First-principles data

Within LAK on r2SCAN geometries, a Ga atom (neighbours O at 1.79, 1.80, 1.85 and 1.87 Å; nearest metal Zn at 3.21 Å; 2.52 Å from the defect) at interstitial H (charge +1; as a hydroxyl; nearest metals Zn at 2.5 Å, Ga at 2.5 Å, Zn at 2.6 Å, Zn at 2.9 Å and Zn at 3.1 Å) in amorphous Ga-Zn oxide (Ga:Zn = 1:2) (remark: such values missed their lab check; a learned potential made the glass) is found to have a quadrupole coupling C_Q of ⁷¹Ga of -11.9 MHz and a field-gradient asymmetry η of 0.88.
A Ga atom (bonded to 4 O at 1.83 to 1.88 Å) (the higher in coupling of 2 such) in amorphous In-Ga-O with In:Ga = 1:2 (no defects, quench #3) was studied in r²SCAN (remark: such values missed their lab check; a learned potential made the glass), where its quadrupole coupling C_Q of ⁷¹Ga equals 6.6 MHz and its field-gradient asymmetry η equals 0.14.
Within HSE06 on r2SCAN geometries, a Ga atom (bonded to 4 O; 2.97 Å from the defect) at an O vacancy holding one H (charge +1; as H on metal; the missing O was bonded to 3 Ga; nearest metals Ga at 1.6 Å, Ga at 2.8 Å, Ga at 3.0 Å, Ga at 3.1 Å and Ga at 3.3 Å) in Ga2O3 in the amorphous state (remark: such values missed their lab check; a learned potential made the glass; the sign means little, as η is near 1) is found to have a quadrupole coupling C_Q of ⁷¹Ga of 16.9 MHz.
A Ga atom (bonded to 4 O at 1.81 to 1.86 Å) in amorphous Ga-Zn-O with Ga:Zn = 2:1 (no defects, quench #8) was studied in HSE06 on r2SCAN geometries (remark: such values missed their lab check; a learned potential made the glass; the sign means little, as η is near 1), where its quadrupole coupling C_Q of ⁷¹Ga equals 9.9 MHz.
Within HSE06 on r2SCAN geometries, a Ga atom (bonded to 4 O; 3.22 Å from the defect) at an O vacancy (charge 0; the missing O was bonded to 2 Ga and 1 Zn; nearest metals Ga at 1.6 Å, Zn at 1.7 Å, Ga at 2.8 Å, Zn at 3.0 Å and Ga at 3.2 Å) in amorphous Ga-Zn-O with Ga:Zn = 1:1 (remark: such values missed their lab check; a learned potential made the glass) is found to have a quadrupole coupling C_Q of ⁷¹Ga of 14.2 MHz.
A Ga atom (neighbours O at 1.81, 1.88, 2.14 and 2.14 Å; H at 1.65 Å; nearest metal Zn at 2.94 Å; 1.65 Å from the defect) at an O vacancy holding one H (charge +1; as H on metal; the missing O was bonded to 2 In, 1 Ga and 1 Zn; nearest metals Ga at 1.7 Å, In at 2.2 Å, In at 2.5 Å, Zn at 2.5 Å and Ga at 3.2 Å) in amorphous InGaZnO_x (In/Ga/Zn molar ratio 2/1/3) was studied in r²SCAN (remark: such values missed their lab check; a learned potential made the glass), where its quadrupole coupling C_Q of ⁷¹Ga equals -27.6 MHz and its field-gradient asymmetry η equals 0.64.
A Ga atom (bonded to 4 O; to 5 O without the defect; 2.47 Å from the defect) at interstitial H (charge +1; as a hydroxyl; nearest metals Ga at 2.3 Å, Ga at 2.4 Å, Ga at 2.5 Å, Ga at 2.6 Å and Ga at 3.4 Å) in amorphous Ga-Zn-O with Ga:Zn = 5:1 was studied in HSE06 on r2SCAN geometries (remark: such values missed their lab check; a learned potential made the glass; includes a lasting rearrangement of the glass), where its quadrupole coupling C_Q of ⁷¹Ga equals -17.5 MHz.
Within HSE06 on r2SCAN geometries, a Ga atom (bonded to 4 O; 3.39 Å from the defect) at an O vacancy holding one H (charge -1; as H on metal; the missing O was bonded to 1 Ga and 3 Zn; nearest metals Zn at 1.9 Å, Zn at 2.0 Å, Ga at 2.1 Å, Zn at 2.7 Å and Ga at 2.8 Å) in amorphous InGaZnO_x (In/Ga/Zn molar ratio 1/3/6) (remark: such values missed their lab check; a learned potential made the glass; metals trap two of the electrons, and in HSE06 such forms are almost never as stable as charge +1) is found to have a quadrupole coupling C_Q of ⁷¹Ga of 5.9 MHz.
Within HSE06 on r2SCAN geometries, a Ga atom (bonded to 5 O; 3.47 Å from the defect) at an O vacancy holding two H (charge 0; as two H on metals; the missing O was bonded to 1 In, 1 Ga and 1 Zn; nearest metals Ga at 1.7 Å, Zn at 2.1 Å, In at 2.3 Å, Ga at 3.3 Å and Ga at 3.7 Å) in amorphous InGaZnO_x (In/Ga/Zn molar ratio 1/4/1) (remark: such values missed their lab check; a learned potential made the glass) is found to have a quadrupole coupling C_Q of ⁷¹Ga of 24.2 MHz.
A Ga atom (neighbours O at 1.82, 1.86 and 1.94 Å; H at 1.66 Å; nearest metal In at 3.16 Å; 1.66 Å from the defect) at an O vacancy holding one H (charge +1; as H on metal; the missing O was bonded to 2 In and 1 Ga; nearest metals Ga at 1.9 Å, In at 2.1 Å, In at 2.4 Å, Ga at 3.0 Å and In at 3.1 Å) in amorphous In-Ga-O with In:Ga = 2:1 was studied in LAK on r2SCAN geometries (remark: such values missed their lab check; a learned potential made the glass), where its quadrupole coupling C_Q of ⁷¹Ga equals 24.1 MHz and its field-gradient asymmetry η equals 0.61.
A Ga atom (with a share of the trapped electrons; neighbours O at 1.89, 1.95 and 1.98 Å; nearest metal Ga at 2.59 Å; 1.41 Å from the defect) at an O vacancy (charge 0; the missing O was bonded to 3 Ga; nearest metals Ga at 1.4 Å, Ga at 1.6 Å, Ga at 2.8 Å, Ga at 3.2 Å and Ga at 3.4 Å) in amorphous In-Ga-O with In:Ga = 1:5 was studied in LAK on r2SCAN geometries (remark: such values missed their lab check; a learned potential made the glass), where its quadrupole coupling C_Q of ⁷¹Ga equals -22.3 MHz and its field-gradient asymmetry η equals 0.64.
Within r²SCAN, a Ga atom (bonded to 4 O; 2.74 Å from the defect) at an O vacancy holding one H (charge +1; as H on metal; the missing O was bonded to 2 In and 1 Ga; nearest metals In at 1.9 Å, In at 2.1 Å, Ga at 2.7 Å, Ga at 3.1 Å and Ga at 3.4 Å) in amorphous InGaZnO_x (In/Ga/Zn molar ratio 3/2/1) (remark: such values missed their lab check; a learned potential made the glass) is found to have a quadrupole coupling C_Q of ⁷¹Ga of 23.5 MHz and a field-gradient asymmetry η of 0.12.